Calculated properties

tetragonal HfCdGa2 intermetallic (space group P4/mmm) was studied in LDA, where its density of electronic states g(E) within roughly 0.2 eV on either side of the Fermi level equals 0.311 states/eV per atom and its mean carrier speed at the Fermi energy equals 7.851 10⁵ m/s.

BaSbAs (space group Amm2) (at 3 GPa) was studied in HSE06 (remark: doubtful), where its density of electronic states g(E) within roughly 0.2 eV on either side of the Fermi level equals 0.235 states/eV per atom.

Within LDA, hexagonal SnHgSeTe (space group P-6m2) is found to have a density of electronic states g(E) within roughly 0.2 eV on either side of the Fermi level of 0.190 states/eV per atom.

Within BEEF-vdW, PtTe (space group Cmcm) is found to have a density of electronic states g(E) within roughly 0.2 eV on either side of the Fermi level of 0.455 states/eV per atom, a mean carrier speed at the Fermi energy of 7.470 10⁵ m/s, a direction-averaged Drude plasma frequency of 5.880 eV and a ⟨ρλ⟩ (orientational average) of 12.71 10⁻¹⁶ Ω m².